Computed values

hydroxylated monoclinic HfO2(001), with 7.6 bridging OH per nm², then modified (OH replaced by Br: 0.9 per nm²), recoil ejection of HfBr from the surface, kick along the outward normal to the group HfBr as a whole, which has 6 Hf-O bonds to the surface and whose Hf lies 2.44 Å below the highest atom, 1.06 nm² cell at 0 K, one trajectory after a recoil of 17.0 eV, the departing fragment being the kicked atoms with any ligands that hung on them, less any that have broken away; r²SCAN molecular dynamics (remark: may be off, as the trajectory didn't conserve energy well); magnetic moment within the departing fragment's atomic spheres (at 149.56 fs) 0.00 μB; magnetic moment within the departing fragment's atomic spheres (at 190.7 fs) 0.00 μB; magnetic moment within the departing fragment's atomic spheres (at 233.14 fs) 0.00 μB; magnetic moment within the departing fragment's atomic spheres (at 281.46 fs) 0.00 μB